Calculated properties

With DFT-r2SCAN, we obtain for the point defect Ga_Ge in chalcopyrite ZnGeAs₂ (1 in every 10 substituted) a unit-cell edge length a of 5.666 Å, a lattice constant c of 11.20 Å, an average distance from the impurity site to the 4 nearest atoms of 2.441 Å and a volume change per atom of -0.173 %.

Calculations on the point defect Ga_Pt (next to 8 Cu and 4 Mo) in Mo₃Pt₂Cu₃ (P4̄m2) (1 in every 8 substituted) with DFT-r2SCAN yield a unit-cell edge length a of 3.911 Å, a lattice constant c of 7.365 Å, an average distance from the impurity site to the 12 nearest atoms of 2.697 Å and a volume change per atom of 0.002 %.

With DFT-r2SCAN, we obtain for the point defect Te_Br in RbBrCl₂ (P6₃/mmc) (1 in every 8 substituted) a unit-cell edge length a of 5.327 Å, a lattice constant c of 14.69 Å, an average distance from the impurity site to the 2 nearest atoms of 2.579 Å and a volume change per atom of 0.244 %.

With r2SCAN+rVV10, we obtain for Cu₂MoSe₄ (P4̄2m) a unit-cell edge length a of 5.507 Å, a lattice constant c of 5.482 Å, a density of 5.384 g cm⁻³, an average nearest-neighbor distance of 2.375 Å and a mean separation ⟨d⟩ between molybdenum and its 4 closest neighbors of 2.363 Å.

With DFT-HSE06, we obtain for Ba₂TeH₂ (I4/mmm) a unit-cell edge length a of 4.387 Å, a lattice constant c of 13.94 Å, a density of 5.002 g cm⁻³, an average nearest-neighbor distance of 2.866 Å and a shortest interatomic distance d_min of 2.663 Å.

With DFT-r2SCAN, we obtain for ScTi₂N₂ (Immm) a unit-cell edge length a of 3.119 Å, a unit cell dimension b of 4.130 Å, a lattice constant c of 9.626 Å, a density of 4.518 g cm⁻³, an average nearest-neighbor distance of 2.109 Å and a shortest interatomic distance d_min of 2.075 Å.

Calculations on the point defect Fe_Mn in HfMn₄Al (F4̄3m) (1 in every 16 substituted) with DFT-r2SCAN (remark: doubtful) yield a unit-cell edge length a of 6.994 Å, an average distance from the impurity site to the 6 nearest atoms of 2.439 Å and a volume change per atom of 9.561 %.

Calculations on Au7Cu2 (P-31m) with DFT-r2SCAN yield a unit-cell edge length a of 4.993 Å and a lattice constant c of 6.829 Å.

Calculations on Cd3ZnS4 (P-4m2) with DFT-r2SCAN yield a unit-cell edge length a of 4.049 Å and a lattice constant c of 11.62 Å.

With DFT-r2SCAN, we obtain for Ta substituting for Zr (next to 6 Hf and 6 Zr) in HfZr2 (P-62m) (6.25% Ta) a unit-cell edge length a of 5.568 Å, a lattice constant c of 5.118 Å, an average distance from the impurity site to the 12 nearest atoms of 3.146 Å and a volume change per atom of -1.049 %.

Calculations on Sc substituting for Ti (next to 12 Nb and 2 Ti) in Ti3Nb13 (Amm2) (1 in 6) with DFT-r2SCAN yield a unit-cell edge length a of 6.612 Å, a unit cell dimension b of 9.360 Å, a lattice constant c of 9.317 Å, an average distance from the impurity site to the 14 nearest atoms of 3.107 Å and a volume change per atom of 0.927 %.

Calculations on P substituting for O (site 3 of 3) in K2LiBO3 (P1) (1 in 18) with DFT-HSE06 yield a unit-cell edge length a of 9.036 Å, a unit cell dimension b of 6.222 Å, a lattice constant c of 7.486 Å, a mean shortest interatomic distance from the doping site of 1.938 Å and a volume change per atom of 6.813 %.

With DFT-r2SCAN, we obtain for AgHg₂AlS₄ (I4̄2m) a unit-cell edge length a of 5.837 Å and a lattice constant c of 11.05 Å.

With DFT-PBEsol, we obtain for the point defect S_Se (6-fold site) in Nb₆SnSe₈ (P3̄) (1 in every 16 substituted) a unit-cell edge length a of 9.869 Å, a lattice constant c of 3.441 Å, an average distance from the impurity site to the 6 nearest atoms of 2.581 Å and a volume change per atom of -1.038 %.

With DFT-r2SCAN, we obtain for Na₂PbGeSe₄ (Cm) a unit-cell edge length a of 7.600 Å, a unit cell dimension b of 10.34 Å and a lattice constant c of 6.258 Å.

With DFT-r2SCAN, we obtain for the point defect Mn_Cu in stannite Cu₂ZnSnS₄ (1 in every 8 substituted) a unit-cell edge length a of 5.450 Å, a lattice constant c of 10.90 Å, an average distance from the impurity site to the 4 nearest atoms of 2.397 Å and a volume change per atom of 2.200 %.

Calculations on BaVRuO₆ (P312) with DFT-HSE06 (remark: not the ground state) yield a unit-cell edge length a of 5.091 Å, a lattice constant c of 5.721 Å, a density of 4.984 g cm⁻³, an average nearest-neighbor distance of 1.962 Å and a shortest interatomic distance d_min of 1.864 Å.

With DFT-r2SCAN, we obtain for Sr4GeS5 (I4) (remark: doubtful: the cell's symmetry or starting geometry may have kept it from a lower structure) a unit-cell edge length a of 9.417 Å and a lattice constant c of 6.007 Å.

Calculations on the point defect Cl_C (site 2 of 2) in HfNb₂Ti₃C₆ (C2/m) (1 in every 18 substituted) with DFT-r2SCAN yield a unit-cell edge length a of 5.487 Å, a unit cell dimension b of 9.509 Å, a lattice constant c of 5.474 Å, an average distance from the impurity site to the 6 nearest atoms of 2.456 Å and a volume change per atom of 2.894 %.

With rVV10, we obtain for the point defect Ta_W (site 1 of 2) in W₂VSnS₈ (Cm) (1 in every 4 substituted) a unit-cell edge length a of 24.88 Å, a unit cell dimension b of 3.330 Å, a lattice constant c of 6.002 Å, an average distance from the impurity site to the 6 nearest atoms of 2.502 Å and a volume change per atom of 1.292 %.

In experiments on NbSe2 (P-6m2), a = 3.449, c = 25.19 Å (layered hexagonal). With r2SCAN+D3(BJ), we obtain for 4H-NbSe₂ (P6̄m2) a unit-cell edge length a of 3.459 Å and a lattice constant c of 25.34 Å.

Calculations on the point defect Mo_Cu (site 1 of 2) in famatinite-type Cu₃SbSe₄ (x_Mo = 16.7%) with DFT-r2SCAN yield a unit-cell edge length a of 5.883 Å, a lattice constant c of 10.91 Å, an average distance from the impurity site to the 4 nearest atoms of 2.390 Å and a volume change per atom of 4.287 %.

With DFT-r2SCAN, we obtain for Ba₄SiGe (R3̄m) a unit-cell edge length a of 5.664 Å, a lattice constant c of 27.71 Å, a density of 4.205 g cm⁻³, an average nearest-neighbor distance of 3.462 Å and a shortest interatomic distance d_min of 3.458 Å.

Calculations on Hg substituting for Zn (site 2 of 4) in 8H-ZnS (P63mc) (3.12% Hg) with DFT-HSE06 yield a unit-cell edge length a of 3.847 Å, a lattice constant c of 25.14 Å, an average distance from the impurity site to the 4 nearest atoms of 2.506 Å and a volume change per atom of 0.861 %.